α-quartz SiO2(10-10) with 7.6 vicinal silanols per nm², surface O atom (bonded to H and Si; accepting an H bond from O, donating an H bond to O; level with the surface's top heavy atom; one of 5 alike); r²SCAN ΔSCF on r²SCAN+rVV10 geometries (remark: its lab check passed, but had no case like this); core-level O 1s binding energy (from the vacuum level, calibrated to one measured line): 538.27 eV; core-level O 1s binding-energy shift (relative to the substrate's own line): 0.15 eV; initial-state part of the O 1s shift (relative to the substrate's own line): -0.28 eV; final-state (screening) part of the O 1s shift (relative to the substrate's own line): 0.43 eV